First-principles data

atomic H adsorbed on Si/Ti-terminated C54-TiSi2(131) (axes a < b < c) by r²SCAN+rVV10//rev-vdW-DF2 (remark: the same calculation in rev-vdW-DF2 missed its lab check) -> formation energy E_f with respect to gaseous H₂ -0.26 eV
amorphous indium zinc oxide with an atomic In:Zn ratio of 2:1, In atom (bonded to 6 O at 2.07 to 2.56 Å), quenched structure 2, no defects by HSE06 on r²SCAN geometries (remark: such values missed their lab check, which had only other elements; a learned potential made the glass) -> nuclear quadrupole interaction constant C_Q(¹¹⁵In) 292 MHz
step in which adsorbed CH₃CH and adsorbed O react to give adsorbed CH₃C and adsorbed OH on Mo(321) by harmonic transition-state theory on optB88-vdW//rev-vdW-DF2 (remark: the same calculation in rev-vdW-DF2 missed its lab check on barriers) -> log10(k_f/s⁻¹) at 200 °C, per site at unit coverages 3.1, log10(k_f/s⁻¹) at 300 °C, per site at unit coverages 4.8, log10(k_f/s⁻¹) at 400 °C, per site at unit coverages 6.0, log10 of the backward rate constant in site⁻¹ s⁻¹ at 300 °C and unit coverages 4.7
Ga(CH3)3/AlN(101̄0) (clean surface), intact molecule, surface coverage 1.08 nm^-2 by r²SCAN+rVV10 (remark: partly dissociated, with a bond stretched by over 18%; at best metastable, as a reacted form is lower in r2SCAN+rVV10) -> shortest bond from adsorbate C to surface Al 2.06 Å, shortest bond from adsorbate Ga to surface N 1.98 Å, largest Δd(Ga-C) on adsorption 0.418 Å
gaseous PtMe3(OH)⁻, doublet, in loosely held pieces, anion of: hydroxotrimethylplatinum by ωB97X-D3(BJ) -> Hirshfeld partial charge on platinum -0.11 e, integrated spin density on the Pt atom (Hirshfeld partitioning) 0.81
BN [F-43m], interstitial Ni, charge +2, 2 unpaired electrons, no free-carrier scattering, 1e20 defects/cm³, 300 K, relaxation-time approximation by PBEsol (partly with r²SCAN force constants) + T-matrix and Boltzmann transport (remark: the same calculation in r2SCAN missed its lab check on dopants that give free carriers; the defect's scattering is probably a little low; leaves out scattering by the defect's spin or reorientation; rough, as a distortion around the defect is nearly unstable) -> vibrational frequency below which modes carry 50% of the phonon heat flux 8.6 THz, MFP at the 50% point of the phonon thermal conductivity accumulation function 91 nm
H/Si(110) at a coverage of one H on every top-layer Si atom, etch step (*Si)(*SiH)2SiH + CF3(g) → (*Si)(*SiH)2Si• + CHF3(g) (CF3• taking H), 1.25 nm² surface cell by HSE06-D3(BJ)//r²SCAN+rVV10 (remark: its k-points omit Γ, so the gap may be too wide) -> calculated E_g of the thin slab before reaction, surface states included 2.51 eV, highest occupied level of the slab relative to the vacuum level before reaction -5.54 eV, LUMO level of the slab before the etch step (E_vac = 0) -3.03 eV, calculated thin-slab energy gap at the reaction saddle point, taking surface states into account 2.27 eV, calculated HOMO–LUMO gap of the thin slab after the step (including surface states, any gaseous product removed) 1.57 eV, highest occupied eigenvalue of the reacted slab, referenced to the vacuum level, with no gas-phase products present -5.28 eV
oxygen vacancy in amorphous indium–gallium–zinc oxide (In:Ga:Zn atomic ratio 2:1:3), independent structural model 7 with 162 atoms by DFT (r2SCAN) (remark: a learned potential made the glass; not checked against measurements) -> mean relative energy of all O-site configurations, each locally relaxed only, vs. the lowest-energy structure found, charge +2 1.52 eV, standard deviation of the energy over all O sites at charge +2, each only locally relaxed 0.67 eV
W on the Ni site at the (110) twin boundary in MnP-type NiSi, 2.94 at/nm² of solute by PBEsol + Landauer transport (remark: the same calculation in r2SCAN missed its lab check on pure metals' clean boundaries; may not be converged) -> ΔRA relative to the clean boundary 0.69 fΩ m², area-specific resistance 1.84 fΩ m², mean electron reflectivity 53.1 %, Landauer conductance per unit area 0.2888 ×10¹⁵ S/m²
MoSi₂ [I4/mmm], Fe replacing Mo at a stacking fault with (110) fault plane, 1/4[11̄1] translation across the fault plane by RPBE on r²SCAN geometries (remark: not checked against measurements) -> segregation energy at the site closest to the fault plane (negative = bound) 0.151 eV, minimum segregation energy among sites near the fault, negative if attractive -0.014 eV
normal O site near the interface of an amorphous Al₂O₃ film on amorphous In₃GaZn₂O₈, 4.2 Å into the amorphous In3GaZn2O8 from interface 2, total charge +1, reaction: O-H → H on another O, sought towards the channel's middle by r²SCAN + harmonic transition-state theory (remark: one path at one site in one model; only H's modes are counted; no tunnelling; not checked against measurements) -> hydrogen/deuterium rate ratio of the forward reaction at 125 °C 3.5, hydrogen/deuterium rate ratio of the forward reaction at 400 °C 2.3
Y–Pd pair (neutral atoms, isolated), collision: head-on, energy: CM frame, electronic state: lowest found by scalar-relativistic r²SCAN (remark: not checked against measurements) -> minimum approach distance at an energy of 1000 eV 0.676 Å, minimum approach distance at an energy of 3000 eV 0.4779 Å
solution-phase binding step F⁻ + [TiF₅(H₂O)]⁻ ⇄ [TiF₆]²⁻ + H₂O (solvent: water) by ωB97M-V/SMD//B3LYP-D4 with 12 explicit outer waters plus a DLPNO-CCSD(T) correction found without them (remark: the same calculation in ωB97M-V/SMD missed its lab check; the method's mean absolute error on like measurements is 2.3 log units) -> log10 K_assoc at T = 25 °C 3.3
Ga₂O₃ in the amorphous state, Ga atom (bonded to 5 O; 3.46 Å from the defect) at interstitial H (charge -1; as H on metal; nearest metals Ga at 1.5 Å, Ga at 1.9 Å, Ga at 2.9 Å, Ga at 3.2 Å and Ga at 3.3 Å) by HSE06 on r²SCAN geometries (remark: such values missed their lab check; a learned potential made the glass; usually not the lowest form at this charge) -> ⁷¹Ga NMR quadrupolar coupling parameter C_Q -20.9 MHz
solid Cu(C7H10)(C5F7O2) (C7H10 has SMILES C=C(C)C#CCC, C5F7O2 has SMILES O=C(C(F)=C([O-])C(F)(F)F)C(F)(F)F), molecular solid, space group: P21/c, formula units per primitive cell: 4 by rev-vdW-DF2 (remark: this method missed its lab check on differences between like compounds; melting and decomposition are ignored; this method overstates metal-organics' vapor pressures, on average over tenfold; this functional's sublimation energies depend on the pseudopotentials) -> log10 of the vapor pressure in Pa at 25 °C -0.9, log10 of the vapor pressure in Pa at 75 °C 1.8, log10 of the vapor pressure in Pa at 125 °C 3.8, temperature for a sublimation pressure of 1 Torr 354 K
initially clean anatase TiO₂(101) after substitution of 3.4 O atoms per nm², each by 2 F, 1.16 nm² surface cell by r²SCAN+rVV10 -> shift of the vacuum level from the unmodified surface, relative to the potential deep in the slab 1.35 eV